Calculated properties

Within r²SCAN+rVV10, BaTiO3 (perovskite, 8 f.u. cell, 1 Na in place of Ba, 1 F in place of O) (lowest-energy configuration found, zero stress, space group P1) (remark: not checked against measurements; functionals give different space groups) is found to have a largest O displacement magnitude u_max from ideal positions of 0.07 Å and a largest F displacement magnitude u_max from ideal positions of 0.03 Å.